r2SCAN+rVV10 gives a C atom (in C2H6ClSi; bonded to 3 H and Si; one of 2 alike) of reacted SiMe2Cl2 (split into C2H6ClSi (on Hf and O) and Cl (on Hf)) on hydroxylated m-HfO2(-111) with terminal and bridging OH coverages of 2.3 and 2.3 nm⁻² (at a coverage of 0.76/nm²) (remark: other products may be lower) a C-H bond distance of 1.09 Å, a C-Si bond distance of 1.84 Å and a vertical offset Δz from the highest non-H atom of the pre-adsorption surface of 2.7 Å.